1. Fe2CoPdB2 (Pma2, #28), lattice fixed to that of Fe2CoNiB2: DFT-PBEsol mean NN distance 2.087 angstrom, average distance from the Pd site to its 15 nearest neighbors 2.482 angstrom
2. plumbous bromide (Cmce, #64), +1% biaxial strain in (001), no Poisson relaxation: rev-vdW-DF2 mean NN distance 3.058 angstrom, shortest center-to-vertex distance in the Br coordination polyhedron 3.058 angstrom, longest Br–neighbour distance in the first coordination sphere 3.069 angstrom
3. RuWO5 (Amm2, #38), [010]–[001] shear strain: +2.25%: DFT-PBEsol mean NN distance 1.879 angstrom, shortest center-to-vertex distance in the Ru coordination polyhedron 1.869 angstrom, longest Ru–neighbour distance in the first coordination sphere 2.102 angstrom
4. Cd3Hg3Be5ZnS12 (P31m, #157), -4.5% biaxial strain in (0001), no Poisson relaxation: DFT-r2SCAN mean NN distance 2.217 angstrom, shortest center-to-vertex distance in the Hg coordination polyhedron 2.418 angstrom, longest Hg–neighbour distance in the first coordination sphere 2.512 angstrom
5. Ru3Co2Ga5 (R-3m, #166), +3% biaxial strain in (0001), no Poisson relaxation: DFT-PBE mean NN distance 2.534 angstrom, shortest center-to-vertex distance in the Co coordination polyhedron 2.493 angstrom, longest Co–neighbour distance in the first coordination sphere 3.014 angstrom
6. Au4PbGeP4 (Amm2, #38), +2.25% biaxial strain in (010), no Poisson relaxation: DFT-PBE mean NN distance 2.416 angstrom, shortest center-to-vertex distance in the P coordination polyhedron 2.230 angstrom, longest P–neighbour distance in the first coordination sphere 2.417 angstrom
7. SrPbZr2O6 (Pmm2), on the lattice of CaPbZr2O6: DFT-PBE mean NN distance 2.143 angstrom, average distance from the Sr site to its 4 nearest neighbors 2.673 angstrom
8. GeSi2O6 (C2), +3% shear strain between [100] and [010]: DFT-PBE mean NN distance 1.645 angstrom, shortest center-to-vertex distance in the Si coordination polyhedron 1.627 angstrom, longest Si–neighbour distance in the first coordination sphere 1.638 angstrom
9. ordered Sn0.25Ge0.5Si0.25O2 (Cmmm, #65), -1.5% strain along [100], no Poisson relaxation: DFT-PBEsol mean NN distance 1.851 angstrom, shortest center-to-vertex distance in the Si coordination polyhedron 1.770 angstrom, longest Si–neighbour distance in the first coordination sphere 1.879 angstrom
10. LaB6 (Pm-3m), on the lattice of CaB6: DFT-PBEsol mean NN distance 1.846 angstrom, average distance from the La site to its 24 nearest neighbors 3.034 angstrom
11. HfPdSe4 (P2/m, #10), +3% biaxial strain in (100), no Poisson relaxation: rev-vdW-DF2 mean NN distance 2.604 angstrom, shortest center-to-vertex distance in the Pd coordination polyhedron 2.572 angstrom, longest Pd–neighbour distance in the first coordination sphere 2.614 angstrom
12. GeSSe, sheet, +1% biaxial strain in its plane: DFT-PBEsol mean NN distance 2.474 angstrom, height difference Δz between the highest and lowest atoms 2.878 angstrom, shortest center-to-vertex distance in the Ge coordination polyhedron 2.446 angstrom, longest Ge–neighbour distance in the first coordination sphere 2.530 angstrom
13. SrCaHfAlO6 (F-43m, #216), -4.5% biaxial strain in (001), no Poisson relaxation: DFT-PBE mean NN distance 2.008 angstrom, shortest center-to-vertex distance in the O coordination polyhedron 1.791 angstrom, longest O–neighbour distance in the first coordination sphere 2.047 angstrom
14. ordered CdS0.5Se0.5, ultrathin sheet: DFT-PBEsol mean NN distance 2.671 angstrom, height difference Δz between the highest and lowest atoms 3.138 angstrom, a-axis length 3.803 angstrom, average distance from the Cd site to its 3 nearest neighbors 2.706 angstrom
15. Al6N3PAs2 (Cm, #8), -4.5% strain along [001], no Poisson relaxation: DFT-PBEsol mean NN distance 2.011 angstrom, shortest center-to-vertex distance in the N coordination polyhedron 1.867 angstrom, longest N–neighbour distance in the first coordination sphere 2.013 angstrom
16. ordered GaTe0.25Se0.5S0.25, ultrathin sheet: DFT (LDA) mean NN distance 2.416 angstrom, height difference Δz between the highest and lowest atoms 4.963 angstrom, a-axis length 3.756 angstrom, cell length b 6.467 angstrom, average distance from the Ga site to its 4 nearest neighbors 2.451 angstrom
17. B20-type manganese monogermanide, lattice fixed to that of RuGe: DFT-PBEsol mean NN distance 2.443 angstrom, average distance from the Mn site to its 13 nearest neighbors 2.763 angstrom
18. BaPb3 (Pm-3m), on the lattice of CaPb3: DFT-PBEsol mean NN distance 3.439 angstrom, average distance from the Ba site to its 12 nearest neighbors 3.439 angstrom
19. MnIr2NiAl4 (Cmmm), on the lattice of MnCo2NiAl4: DFT-PBEsol mean NN distance 2.441 angstrom, average distance from the Ir site to its 8 nearest neighbors 2.503 angstrom
20. WTi4C5 (R-3m, #166), -2.25% biaxial strain in (0001), no Poisson relaxation: DFT-PBEsol mean NN distance 2.114 angstrom, shortest center-to-vertex distance in the W coordination polyhedron 2.133 angstrom, longest W–neighbour distance in the first coordination sphere 2.133 angstrom
21. ordered Hf0.25Ti0.75N (Cmmm, #65), [100]–[010] shear strain: +1.5%: DFT-r2SCAN mean NN distance 2.143 angstrom, shortest center-to-vertex distance in the Ti coordination polyhedron 2.126 angstrom, longest Ti–neighbour distance in the first coordination sphere 2.161 angstrom
22. TiCoCu2 (Pmmm), +1.5% uniaxial strain along [100], other dimensions held: DFT-PBE mean NN distance 2.404 angstrom, shortest center-to-vertex distance in the Co coordination polyhedron 2.449 angstrom, longest Co–neighbour distance in the first coordination sphere 2.646 angstrom
23. ordered Cd0.5Hg0.5S0.5Te0.5 (P4/mmm, #123), lattice fixed to that of PbHgSTe: DFT-PBEsol mean NN distance 2.916 angstrom, average distance from the Cd site to its 6 nearest neighbors 2.999 angstrom
24. Hf2ZrMoN4 (P3m1), +1.2% shear strain between [1-100] and [0001]: DFT-PBEsol mean NN distance 2.224 angstrom, shortest center-to-vertex distance in the Zr coordination polyhedron 2.301 angstrom, longest Zr–neighbour distance in the first coordination sphere 2.345 angstrom
25. MoSe2, sheet, -0.5% biaxial strain in its plane: DFT-PBE mean NN distance 2.537 angstrom, height difference Δz between the highest and lowest atoms 3.350 angstrom, shortest center-to-vertex distance in the Se coordination polyhedron 2.537 angstrom, longest Se–neighbour distance in the first coordination sphere 2.537 angstrom
26. η2-AlCu, +4.5% strain along [001], no Poisson relaxation: DFT-r2SCAN mean NN distance 2.481 angstrom, shortest center-to-vertex distance in the Al coordination polyhedron 2.397 angstrom, longest Al–neighbour distance in the first coordination sphere 3.159 angstrom
27. Cu2CdTiS4 (I-42m, #121), -2.25% biaxial strain in (110), no Poisson relaxation: DFT-PBEsol mean NN distance 2.269 angstrom, shortest center-to-vertex distance in the Cd coordination polyhedron 2.473 angstrom, longest Cd–neighbour distance in the first coordination sphere 2.476 angstrom
28. RuCo (R-3m, #166), lattice fixed to that of RuIr: DFT-PBEsol mean NN distance 2.684 angstrom, average distance from the Co site to its 12 nearest neighbors 2.686 angstrom
29. SnW3O8 (R-3, #148), lattice fixed to that of Zr3SnO8: DFT-PBEsol mean NN distance 2.021 angstrom, average distance from the W site to its 6 nearest neighbors 1.991 angstrom
30. Ti2InN (P63/mmc, #194), -2.25% strain along [11-20], no Poisson relaxation: DFT-r2SCAN mean NN distance 2.299 angstrom, shortest center-to-vertex distance in the Ti coordination polyhedron 2.081 angstrom, longest Ti–neighbour distance in the first coordination sphere 2.101 angstrom
31. InAlO3 (P63/mmc, #194), lattice fixed to that of InGaO3: DFT-PBE mean NN distance 2.000 angstrom, average distance from the Al site to its 5 nearest neighbors 1.942 angstrom
32. Cr3MoO12 (I4mm, #107), lattice fixed to that of W3MoO12: DFT (LDA) (remark: doubtful) mean NN distance 1.741 angstrom, average Cr-site bond length (first coordination sphere) 1.876 angstrom